With ωB97X-D3(BJ), we obtain for gaseous C2F5CH=CH2⁺ (doublet, cation of: 3,3,4,4,4-pentafluoro-1-butene) a total Hirshfeld charge of the CH2 moiety of 0.48 e, a total Hirshfeld charge of the CH moiety of 0.28 e, a least positive Hirshfeld partial charge on a single carbon atom bearing no hydrogen of 0.14 e, a max q_Hirshfeld(C not bonded to H) of 0.23 e, a least positive Hirshfeld partial charge among the fluorine atoms of -0.03 e and a most positive stockholder (Hirshfeld) charge of any F atom of -0.01 e.
With ωB97X-D3(BJ), we obtain for gaseous CH2=NH⁺ (doublet, cation of: methanimine) a total Hirshfeld charge of the CH2 moiety of 0.59 e, a total Hirshfeld charge of the NH moiety of 0.41 e, a spin population (Hirshfeld) of the CH2 moiety of 0.19 and a spin population (Hirshfeld) of the NH moiety of 0.81.